First-principles data

[r²SCAN+rVV10] a free-standing (100) film of 6 cation layers cut from polar orthorhombic (Pca21) ZrO2, polar axis c, 1×2 cell, bare, doped with 1 Hf for Zr per 51 Å² cell, dopants in the middle layers (remark: not checked against measurements; the doped film is only metastable): solution energy (taking up monoclinic HfO2 and giving off monoclinic ZrO2) = 0.025 eV per Hf, magnitude of the change on doping in the vacuum-level step = 0.02 eV